Calculated properties

r2SCAN+rVV10 run on wurtzite CoO(0001) with 5.7 bridging OH per nm² (a model of cobalt's native oxide), HfCl4 adsorbed on a full inhibitor layer of (dimethylamino)trimethylsilane (bound by SiMe3(NMe2) + H* → SiC3H9* + C2H7N; 2.8 per nm²), less one molecule per cell,, 1.40 nm² cell finished: shortest distance from the molecule's Cl to the surface's Co = 2.29 Å, shortest distance from the molecule's Hf to the surface's O = 2.04 Å, height of the precursor's Hf above the undisturbed layer's top heavy atom = -0.5 Å, net Bader charge of the adsorbed molecule = -0.15 e